Simulation summary

[r²SCAN+rVV10] Na2BiSb in P21/c: crystal density = 5.21 g/cc, atomisation energy per atom = 2.29 eV per atom
[r²SCAN+rVV10 with independent particles and HSE06's gap, at 589 nm] Rb2PdS6 in P4_2/m, #84, gap: HSE06, wavelength: 589, thickness: 500: refractive index at 589 nm (for photon energies below the direct gap) = 2.60, birefringence at 589 nm (if below the direct band gap) = 0.017
[r²SCAN+U] TlCrO3 in P6_322, #182: net magnetic moment μ = 0.00 μB/atom
[r²SCAN+rVV10] Fe2SiSe4 in Pnma, #62: E_form = -0.38 eV per atom
[r²SCAN+rVV10] lanthanum dioxymonocyanamide in Fmmm, #69: crystal density = 5.25 g/cc, E_hull (compound itself excluded from the hull) = 69 meV atom⁻¹, atomisation energy per atom = 6.79 eV per atom
[PBEsol] CaCu2 in Imma: E_form = -0.08 eV per atom
[PBE] Mn2CoZnC in P4/mmm: highest magnetic moment on any atom = 1.94 μ_B, magnetization = 0.00 T, magnitude of the spin polarization at the Fermi level = 0.0 %, energy advantage of parallel spin alignment over the best alternative arrangement = -17 meV per magnetic atom
[r2SCAN] Li2SiTeO6 in P-31c, #163: net magnetic moment μ = 0.00 μB/atom